We ran DFT (PBEsol) on SnSi4C3Ge2 in P3m1, No. 156 (pressurized to 2.5 GPa) and found that its average DOS within approximately ±0.2 eV of the Fermi level is 0.149 states/eV per atom.
When kesterite Cu2NiSnSe4 ((110) plane strained biaxially by +0.5%) is calculated with DFT (PBE), the average DOS within approximately ±0.2 eV of the Fermi level is 0.729 states/eV per atom.
We ran DFT-LDA on Ti5Nb in Pmmm (+2.4% biaxial strain in the (010) plane) and found that its average DOS within approximately ±0.2 eV of the Fermi level is 1.940 states/eV per atom.
When Ru3RhN in Pm-3m, No. 221 is calculated with r2SCAN meta-GGA, the average DOS within approximately ±0.2 eV of the Fermi level is 0.995 states/eV per atom.
When Mo4IrPt2Ag in Pmm2, No. 25 ((001) plane strained biaxially by +1.5%) is calculated with DFT (PBE), the average DOS within approximately ±0.2 eV of the Fermi level is 0.773 states/eV per atom, the elastic strain energy is 10.62 meV atom⁻¹ and the average in-plane normal stress (+ tensile, − compressive) is 7.152 GPa.
We ran DFT (PBEsol) on Ni in Im-3m, No. 229 (pressurized to 4.5 GPa) (remark: doubtful) and found that its average DOS within approximately ±0.2 eV of the Fermi level is 1.805 states/eV per atom and its spin polarization P close to the Fermi level is -49.75 %.
When Zn3PAs in Cmme, No. 67 (pressurized to 8 GPa) is calculated with r2SCAN meta-GGA, the average DOS within approximately ±0.2 eV of the Fermi level is 0.112 states/eV per atom.
When ZrZn3 in Pm-3m, No. 221 is calculated with DFT (PBE), the average DOS within approximately ±0.2 eV of the Fermi level is 0.677 states/eV per atom, the ⟨v_F⟩ is 4.163 10⁵ m/s, the G_H is 44.51 GPa, the VRH Young's modulus is 115.3 GPa, the single-crystal elastic constant C11 is 125.1 GPa and the single-crystal elastic constant C12 is 78.17 GPa.
When Li2SnWTe6 in R3, No. 146 is calculated with DFT (PBEsol), the average DOS within approximately ±0.2 eV of the Fermi level is 0.492 states/eV per atom.
When HfAu2 in I4/mmm, No. 139 is calculated with WC, the average DOS within approximately ±0.2 eV of the Fermi level is 0.475 states/eV per atom and the ⟨v_F⟩ is 3.086 10⁵ m/s.
We ran optB86b-vdW on CuSi2 in I4/mcm, No. 140 and found that its average DOS within approximately ±0.2 eV of the Fermi level is 0.409 states/eV per atom.
We ran DFT (PBEsol) on Sr2RuNbO6 in P4/mmm, No. 123 and found that its average DOS within approximately ±0.2 eV of the Fermi level is 0.285 states/eV per atom, its spin polarization P close to the Fermi level is -1.73 % and its largest local magnetic moment (spin contribution) is 0.508 μ_B.
We ran r2SCAN+rVV10 on Ti3MoSi3Ge in Pmm2 (+2.4% biaxial strain in the (100) plane) and found that its average DOS within approximately ±0.2 eV of the Fermi level is 0.538 states/eV per atom and its average in-plane normal stress (+ tensile, − compressive) is 4.556 GPa.
We ran r2SCAN meta-GGA on LiAlPb2O6 in P4/mmm, No. 123 (remark: doubtful) and found that its average DOS within approximately ±0.2 eV of the Fermi level is 0.144 states/eV per atom.
When BaAs2 in P6/mmm, No. 191 is calculated with DFT (PBEsol), the average DOS within approximately ±0.2 eV of the Fermi level is 0.467 states/eV per atom and the ⟨v_F⟩ is 4.460 10⁵ m/s.
When B2 NiAl is calculated with DFT (PBEsol), the average DOS within approximately ±0.2 eV of the Fermi level is 0.414 states/eV per atom and the ⟨v_F⟩ is 7.352 10⁵ m/s.
When TiCo2Ni in P4/mmm, No. 123 ((100) plane strained biaxially by +1.6%) is calculated with DFT (PBEsol), the average DOS within approximately ±0.2 eV of the Fermi level is 0.892 states/eV per atom, the ⟨v_F⟩ is 2.440 10⁵ m/s, the spin polarization P close to the Fermi level is -61.03 %, the largest local magnetic moment (spin contribution) is 0.957 μ_B, the elastic strain energy is 4.211 meV atom⁻¹ and the average in-plane normal stress (+ tensile, − compressive) is 4.113 GPa.
We ran DFT (PBE) on NbZrSnS6 in P3m1, No. 156 and found that its average DOS within approximately ±0.2 eV of the Fermi level is 0.253 states/eV per atom.
When BaSrNb2O6 in P4/mmm, No. 123 ((100) plane strained biaxially by +1%) is calculated with DFT (PBE), the average DOS within approximately ±0.2 eV of the Fermi level is 0.264 states/eV per atom and the average in-plane normal stress (+ tensile, − compressive) is 3.632 GPa.
When anti-NiAs-type NbN is calculated with r2SCAN+rVV10, the average DOS within approximately ±0.2 eV of the Fermi level is 0.268 states/eV per atom and the ⟨v_F⟩ is 4.728 10⁵ m/s.
When V2S5 in I4/mmm, No. 139 is calculated with RPBE, the average DOS within approximately ±0.2 eV of the Fermi level is 0.645 states/eV per atom.
We ran r2SCAN meta-GGA on A15 V3Pb and found that its average DOS within approximately ±0.2 eV of the Fermi level is 1.138 states/eV per atom.
When InBAsSb in R3m, No. 160 (pressurized to 3 GPa) is calculated with rSCAN, the average DOS within approximately ±0.2 eV of the Fermi level is 0.304 states/eV per atom and the ⟨v_F⟩ is 9.898 10⁵ m/s.
We ran r2SCAN meta-GGA on MnCoPd in P3m1, No. 156 and found that its average DOS within approximately ±0.2 eV of the Fermi level is 0.747 states/eV per atom, its ⟨v_F⟩ is 4.239 10⁵ m/s, its spin polarization P close to the Fermi level is -66.43 % and its largest local magnetic moment (spin contribution) is 3.897 μ_B.